Simulation summary

Q: What does DFT-r2SCAN give for the defect pair of aluminum and off-center chlorine, each replacing one ruthenium atom, in ruthenium metal (P6_3/mmc) (96-site supercell, 3.15 Å apart, on lattice sites 2.65 Å apart, sharing no host neighbours, Cl beside 4 Ru)?
A: The change in relaxation volume upon pair formation is -0.4 Å3, the largest displacement among the host lattice atoms is 0.08 Å, the QTAIM atomic charge q(Al) is 1.90 e, the shortest aluminum-ruthenium distance is 2.67 Å, the displacement of Al from the ideal lattice site is 0.01 Å and the QTAIM atomic charge q(Cl) is -0.50 e.

Task: estimate the rev-vdW-DF2 result for HI adsorbed on Mo(110) precovered with 5.3 I per nm² (1.12 nm² cell) (remark: this method missed its lab check on clean surfaces).
Answer: adsorption energy, with more negative values meaning stronger binding -0.56 eV

Q: What does DFT-r2SCAN give for O bound to the Ti vacancy in CTi (Fm-3m, cubic) (O adjacent to 5 Ti and 2 C, with off-site displacement of host C)?
A: The energy quantum of the softest of the three localised oxygen vibrations with the host held fixed is 51 meV, the ħω_2 of O in the frozen host (ω1 ≤ ω2 ≤ ω3) is 51 meV and the highest O vibrational frequency ħω in the rigid-lattice approximation is 61 meV.

Task: estimate the PBEsol on HSE06 geometries result for C on O's site next to C on O's site in monoclinic ZrO2 (P21/c) (charge -1, spin 1/2, on the O site with 4 Zr at a mean 2.21 Å and the O site with 3 Zr at a mean 2.09 Å, about C1 symmetry, nucleus: Zr with 5 O at 2.04 to 2.51 Å and 2 C at 2.14 to 2.18 Å, 2.18 Å from the atom with the most spin) (remark: not checked against measurements; this charge is never the stable one).
Answer: ⁹¹Zr quadrupole coupling constant CQ -58.7 MHz

Task: estimate the G0W0@ωB97X-D3(BJ)//ωB97X-D3(BJ) result for gaseous AlCl3(thf) (name: trichloro(tetrahydrofuran)aluminium) (remark: not checked against measurements).
Answer: binding energy of occupied level 2 counted down from the HOMO, degenerate levels counted once 11.4 eV, binding energy of occupied level 3 counted down from the HOMO, degenerate levels counted once 11.7 eV, binding energy of occupied level 4 counted down from the HOMO, degenerate levels counted once 12.3 eV, binding energy of occupied level 5 counted down from the HOMO, degenerate levels counted once 12.9 eV, binding energy of occupied level 6 counted down from the HOMO, degenerate levels counted once 13.0 eV and binding energy of occupied level 7 counted down from the HOMO, degenerate levels counted once 13.5 eV

Task: estimate the rev-vdW-DF2//r2SCAN+rVV10 result for the reaction ZnEt2 → ZnEt* + Et* (dissociative adsorption) on bare GaAs(110) (1.35 nm² cell) (remark: not checked against measurements).
Answer: E_ads before reaction (negative = bound) -0.64 eV and energy of reaction, from isolated reactants to product -1.29 eV

Q: What does DD-r2SCAN give for interstitial H (H_i) in zinc-blende GaP (F-43m, cubic) (M_tot = 0 μ_B at q = +1, M_tot = 1 μ_B at q = 0, metastable state at q = 0) (remark: one charge is never the lowest (negative U))?
A: The (1+/0) level relative to the valence band maximum is 1.72 eV and the (1+/0) level's depth below the conduction band minimum is 0.64 eV.

Task: estimate the HISS + transition-state theory with a kT/h prefactor result for a C dangling bond (backed by three Si, a C adatom over a second-layer C) near the interface of nitrided SiO2 on the polar faces of 4H-SiC (0.5 Å into the amorphous SiO2 from interface 1, the Si face, (0001), of 4H-SiC against nitrided SiO2, total charge +1, reaction: C-H → bare C + H in a nearby bond) (remark: one path at one site in one model; a route with other bond changes is lower; the bonds that change differ from those named; an end point may not be fully relaxed; more than one step, with one saddle converged; the same calculation in HSE06 missed its lab check).
Answer: log₁₀ of the forward reaction rate (s⁻¹) including zero-point energy at 125 °C -19.8 and log₁₀ of the forward reaction rate (s⁻¹) including zero-point energy at 400 °C -6.2